First-principles data

- Mn2VTa in Pmma: r2SCAN interband ε2 averaged over 800–2500 nm 33
- Pd3BiP in Imma: r2SCAN interband ε2 averaged over 800–2500 nm 25
- Ga3Ti in I4/mmm: r2SCAN interband ε2 averaged over 800–2500 nm 26
- Pd4Zr3P3 in Pnma: r2SCAN interband ε2 averaged over 800–2500 nm 29
- AmCuSe2 in P3m1: r2SCAN interband ε2 averaged over 800–2500 nm 6.1
- Ir2NiZr in P4/mmm: r2SCAN interband ε2 averaged over 800–2500 nm 39
- Mg2Au8Sn in Immm: r2SCAN interband ε2 averaged over 800–2500 nm 55
- VTa in Cmcm: r2SCAN interband ε2 averaged over 800–2500 nm 46